KInO2 (Pna21) was studied in MACE-MPA-0+D3(BJ) (machine-learned potential), where its shear modulus (Hill average) equals 19.79 GPa, its Young's modulus (Hill average) equals 50.72 GPa, its Poisson's ratio (Hill average) equals 0.281, its longitudinal speed of sound in a polycrystal equals 3.887 km/s, its transverse speed of sound in a polycrystal equals 2.144 km/s and its elastic Debye temperature equals 271.8 K.